compound & system & method & remark & elastic constant C44 [GPa] & elastic constant C55 [GPa] & elastic constant C66 [GPa] \\
\hline
polar orthorhombic (Pca21) ZrO$_2$ with Ba on 6.25% of the cation sites and Ta on 12.5% of the cation sites & no applied stress, random alloy modelled by one Zr$_{26}$Ta$_4$Ba$_2$O$_{64}$ SQS, single-domain, axis convention: 1 the longest axis, 3 parallel to P on the fluorite-referenced branch & PBEsol & not checked against measurements & 77 & 73 & 99 \\
polar orthorhombic (Pca2_1) HfO$_2$, Mg on 3.12% of cation sites, compensating O vacancies on 1.56% of O sites, uncompensated O vacancies on 1.56% of O sites & no applied stress, random alloy modelled by one Hf$_{31}$MgO$_{62}$ SQS, single-domain, axis convention: 1 the longest axis, 3 parallel to P on the fluorite-referenced branch & r2SCAN & not checked against measurements & 89 & 83 & 123 \\
polar orthorhombic (Pca21) Hf0.5Zr0.5O2 with Sc on 9.38% of the cation sites and V on 9.38% of the cation sites & stress-free, one quasi-random Hf13Zr13Sc3V3O64 cell, single domain, axis 1 the long one and 3 along the polarization as counted from fluorite & PBEsol & not checked against measurements & 70 & 22 & 72 \\
polar orthorhombic (Pca21) Hf0.5Zr0.5O2 with La on 6.25% of the cation sites and H on 3.12% of the anion sites & stress-free, one quasi-random Hf15Zr15La2O62H2 cell, single domain, axis 1 the long one and 3 along the polarization as counted from fluorite & r2SCAN+rVV10 & not checked against measurements & 90 & 86 & 120 \\